{"compound": "ClF3Rb4", "space_group": "Pm-3m", "method": "r²SCAN", "remark": "doubtful: it includes the strain energy of another functional's geometry", "energy of mixing from RbCl and RbF in the Fm-3m structure [meV/atom]": 101.7}